First-principles data

- amorphous mixed oxide of indium, gallium and zinc in the atomic proportions 2:1:1, O atom (bonded to 2 In and 1 Ga; 3.56 Å from the defect) at an O vacancy holding two H (charge 0; as two H on metals; the missing O was bonded to 4 In; nearest metals In at 1.9 Å, In at 2.4 Å, In at 2.6 Å, In at 3.5 Å and In at 3.6 Å): LAK on r2SCAN geometries (remark: such values missed their lab check; a learned potential made the glass; includes a lasting rearrangement of the glass) quadrupole coupling C_Q of ¹⁷O 4.42 MHz
- 4H-SiC in P6₃mc, complex formed by C-site N and C-site P, 4H polytype, charge +1, spin 1/2, on the hexagonal site of C and the hexagonal site of C, about C1 symmetry, nucleus: C with 4 Si at 1.85 to 1.89 Å, 1.85 Å from the atom with the most spin: HSE06 (remark: sensitive to the k-mesh) isotropic ¹³C hyperfine coupling a 56.2 MHz, axial ¹³C hyperfine coupling b (A∥ = a + 2b) 2.13 MHz, net spin on the atom (in its Voronoi cell) 0.039 electrons, net s spin on the atom (in its PAW sphere) 0.008 electrons, net p spin on the atom (in its PAW sphere) 0.008 electrons
- amorphous mixed oxide of indium, gallium and zinc in the atomic proportions 10:1:1, In atom (bonded to 6 O; 3.91 Å from the defect) at an O vacancy (charge 0; the missing O was bonded to 2 In and 1 Zn; nearest metals In at 1.7 Å, In at 1.9 Å, Zn at 2.1 Å, In at 3.4 Å and In at 3.5 Å): LAK on r2SCAN geometries (remark: such values missed their lab check, which had only other elements; a learned potential made the glass; it may ionize in a larger cell) quadrupole coupling C_Q of ¹¹⁵In 239 MHz
- Gd,Sc-codoped polar orthorhombic (Pca2_1) Hf₀.₅Zr₀.₅O₂ with Gd on 6.25% and Sc on 6.25% of the cation sites and compensating vacancies on 3.12% of the O sites, stress-free, Hf₁₄Zr₁₄Gd₂Sc₂O₆₂ SQS supercell, one configuration: r2SCAN+rVV10 (remark: not checked against measurements; the polar phase is strongly distorted) mean optical permittivity 4.79
- α-quartz SiO₂ in P3₂21, complex formed by Si-site Hf and the F interstitial, net charge -1 e: r2SCAN Bader charge of O (mean over 2 atoms 2.1 Å from the defect's centre) -1.46 e, Bader charge of O (one atom 2.4 Å from the defect's centre) -1.46 e, Bader charge of Si (one atom 2.8 Å from the defect's centre) 3.21 e, Bader charge of O (one atom 3.0 Å from the defect's centre, the lower in value of 2 sorts there) -1.62 e, Bader charge of O (one atom 3.0 Å from the defect's centre, the higher in value of 2 sorts there) -1.48 e, Bader charge of Si (one atom 3.0 Å from the defect's centre) 3.22 e
- fcc Ir(111) with 7.8 C atoms per nm², deposited at random and annealed, mean of 2 samples, 102 Å² surface cell: PBEsol with spin–orbit coupling + Boltzmann transport (remark: the same calculation in r2SCAN missed its lab check) diffuseness 1 - p of electron scattering (share of drift momentum lost, 0 if specular) 0.847, added resistivity times thickness per surface of a thick film 5.28 μΩ cm nm
- MoF5 adsorbed on Mo(321): detailed balance with unit sticking on rev-vdW-DF2 (remark: this method missed its lab check on binding energies; some starts fell apart, so it may be short-lived) log10 of the desorption rate constant in s⁻¹ (200 °C) -31.0, log10 of the desorption rate constant in s⁻¹ (300 °C) -22.4, log10 of the desorption rate constant in s⁻¹ (400 °C) -16.4
- reaction cyclo[CH2CH2CHCHCH]* → CpH* + H* on Ni/Si-terminated NiSi(010) (axes b < a < c): harmonic transition-state theory on optB88-vdW//rev-vdW-DF2 (remark: the same calculation in rev-vdW-DF2 missed its lab check on barriers) log10 of the forward rate constant in s⁻¹ (200 °C) 9.1, log10 of the forward rate constant in s⁻¹ (300 °C) 9.8, log10 of the forward rate constant in s⁻¹ (400 °C) 10.3, log10 of the backward rate constant in s⁻¹ (300 °C, per site at unit coverages) 5.9
- amorphous In2O3, O atom (bonded to 4 In; 3.81 Å from the defect) at an O vacancy (charge +2; the missing O was bonded to 3 In; nearest metals In at 2.1 Å, In at 2.1 Å, In at 2.3 Å, In at 3.5 Å and In at 3.6 Å): HSE06 on r2SCAN geometries (remark: such values missed their lab check; a learned potential made the glass; includes a lasting rearrangement of the glass) quadrupole coupling C_Q of ¹⁷O 2.31 MHz
- Al(C2H5)F2 adsorbed on Al/Ir-terminated IrAl(110): rev-vdW-DF2 shortest bond from adsorbate Al to surface Ir 2.48 Å, shortest bond from adsorbate Al to surface Al 2.87 Å, shortest bond from adsorbate F to surface Al 1.90 Å, Al-C bond length within the adsorbate 1.96 Å, C-C bond length within the adsorbate 1.54 Å, Al-F bond length within the adsorbate 1.83 Å
- diamond (C), monovacancy, charge -2, spin 1, about C3v symmetry, nucleus: C with 4 C at 1.53 to 1.55 Å, 2.44 Å from the atom with the most spin, mean of 3 alike: HSE06 principal ¹³C hyperfine value (smallest in size) 12.2 MHz, principal ¹³C hyperfine value (middle in size) 12.3 MHz, principal ¹³C hyperfine value (largest in size) 17.6 MHz, core-polarization part of the isotropic ¹³C hyperfine coupling -1.59 MHz
- rutile TiO₂, (110) film strained 50% of the way to the lattice of SnO2, space group Ima2: PBEsol (remark: not checked against measurements; its symmetry isn't settled) lowest zone-center optical phonon (24-atom cell, no LO-TO splitting) 5 cm-1, highest zone-center optical phonon (24-atom cell, no LO-TO splitting) 808 cm-1
- reaction RuCp2* → Ru(Cp)* + (Cp)* on Ru(0001) precovered with 3.8 NH per nm², simulation cell of 1.59 nm² in the surface plane: optB88-vdW//rev-vdW-DF2 (remark: the same calculation in rev-vdW-DF2 missed its lab check on clean surfaces' barriers; the saddle is mainly another motion than the bond's breaking; it binds differently on the clean surface; the clean surface's value is doubtful) energy of the transition state less that on the clean surface, both relative to the gas 0.60 eV
- single Al atom on freestanding 1T-PtS₂ monolayer with two S vacancies at nearest sites on opposite faces, at the relaxed adatom position: r2SCAN+rVV10 Bader charge of Al 2.00 e, Hirshfeld moment of Al 0.05 μB, net spin moment 1 μB, shortest Al-Pt distance 2.31 Å
- gaseous SnHBr3, name: tribromohydridotin: ωB97X-D3(BJ) zero-point energy 0.265 eV, lowest harmonic wavenumber 72 cm-1, highest harmonic wavenumber 2039 cm-1
- a-HfO₂/a-SiO₂ between TiN(001) electrodes with 1.7 extra O atoms per nm², O atom (bonded to 3 Hf at 2.06 to 2.15 Å; 3.6 Å from the defect's centre; 4.5 Å into the amorphous HfO2 from the electrode's outer plane) at Ti on Hf's site (2.1 Å into the amorphous HfO2 from the electrode's outer plane) in a stack: LAK ΔSCF on r2SCAN geometries (remark: atoms' shifts narrowly missed their lab check; one small model of the interface; includes a wider rearrangement of the stack; the shift's zero is unsure by a few tenths of an eV) core-level O 1s binding-energy shift (relative to the mean line 3 to 5.5 Å from the metal in the amorphous HfO2 without the defect) -0.19 eV
- CHNH₂ adspecies on the Si termination of CoSi₂(111): rev-vdW-DF2 net Bader charge on the adsorbate -0.93 e, work function change on adsorption (one adsorbate per 1.12 nm²) -0.85 eV, highest harmonic wavenumber of the adsorbate 3373 cm-1
- aqueous cleavage of the In-O bond of In(OH)2(H2O)-OIn(OH)2(H2O) (a cluster model of In2O3) by oxalic acid, extra explicit waters: 3, etchant: 1 M, path: new group binds to the metal first: r2SCAN-D4/SMD//B3LYP-D4 (remark: this method missed its lab check; the change with temperature is unreliable; rough, as its top isn't a saddle; the metal has fewer neighbors than in many solids, so may react far more easily than its film; the metal may hold too few waters; ωB97M-V's barriers on metals are below measured ones; forms with a further bridge, which can be much lower, were left out) log10 of the Eyring rate per bond in s⁻¹ (80 °C, 1 mol/L of etchant) 5.0
- pseudomorphic Os overlayer on Ag(100): r2SCAN+rVV10 (remark: this method missed its lab check on wetting) energy per atom to add monolayer 1 from the unstrained bulk metal (negative if it wets) 3.05 eV, energy per atom to add monolayer 2 from the unstrained bulk metal -0.63 eV, energy per atom to add monolayer 3 from the unstrained bulk metal 1.06 eV, change in surface energy from the first monolayer, against the bulk metal 5.88 J/m², binding energy per atom of the first monolayer against free atoms (positive if bound) 5.51 eV, energy per atom to bury the first monolayer under the substrate's top layer -0.71 eV
- low-density non-crystalline InGaZnO₄ (mass density 5.53 g/cm³), O atom (neighbours Zn at 1.87 Å (which has 4 O), In at 2.06 Å (5 O), In at 2.13 Å (6 O)), defect-free, melt-quenched sample 2, broadened by 1 eV, energy scale aligned to the experimental peak of ZnO: LAK with a full core hole on r2SCAN geometries (remark: not checked against measurements; a learned potential made the glass) peak cross-section of the O K-edge absorption (1st of 2 peaks) 0.93 Mb, peak cross-section of the O K-edge absorption (2nd of 2 peaks) 0.71 Mb
- trigonal Nb₂N in P-31m, H bound to the N vacancy, lowest in energy of the symmetry-distinct N sites, H–Nb coordination number 6: r2SCAN (remark: rough, from a coarse k-mesh) relaxation volume -1.3 Å³
- ZrCp(NMe2)3 adsorbed on bare Ni(111), coverage 1.20 × 10¹⁴ cm⁻², molecular state: vdW-DF2 shortest bond from adsorbate N to surface Ni 2.15 Å
- amorphous HfO₂ with 6.7 OH/nm², reaction OH* + aniline → NHPh* + H2O, in-plane cell area 1.19 nm², pressure of the gas 10 Pa: transition-state theory on HSE06-D3(BJ)//r2SCAN+rVV10 (remark: not checked against measurements; one patch of a glass that a learned potential made) Arrhenius activation energy of desorption of the gaseous product (250 °C) 0.51 eV, log10 of the rate constant of desorption of the gaseous product in s⁻¹ (250 °C) 11.4
- amorphous Al₂O₃ with 7.2 OH/nm², dicarbonyl(cyclopentadienyl)(ethyl)ruthenium adsorbed, in-plane cell area 1.11 nm², pressure of the gas 10 Pa: transition-state theory on r2SCAN+rVV10 (remark: not checked against measurements; includes a surface proton's move; one patch of a glass that a learned potential made; the slab has a lower form) log10 of the equilibrium fractional coverage by the intact molecule, ignoring reactions (250 °C) -6.0